Computed values

* one phosphorus atom on defect-free free-standing single-layer hexagonal BN: RPBE-D3(0) on r2SCAN+rVV10 geometries (remark: r2SCAN+rVV10 missed the one such barrier measured; bonds of the sheet break open; the guest pulls one of the sheet's atoms from its place; partly strain, at r2SCAN+rVV10's lattice constant) energy of the penetration transition state with respect to the isolated atom 5.61 eV
* one lithium atom on free-standing monolayer 1H-MoSe2 with a vacancy of one molybdenum and all its six selenium neighbours: HSE06+rVV10 on r2SCAN+rVV10 geometries (remark: the same calculation in r2SCAN+rVV10 missed its lab check; the top is a crossing of two electronic states; the empty opening is metastable) transition-state energy relative to the isolated atom, for passage through the sheet -3.10 eV, transition-state energy for passing through the sheet, relative to an adatom on the pristine sheet -1.48 eV